{"compound": "Mn segregated at the Σ9 (114)[1-10] symmetric tilt grain boundary in fcc Cu", "system": "1.08 nm² per solute atom", "method": "DFT (PBEsol)", "remark": "the same calculation in r2SCAN missed its lab check", "min E_seg vs. substitutional solute in bulk Cu (E_seg < 0: segregation favored) [eV]": -0.19}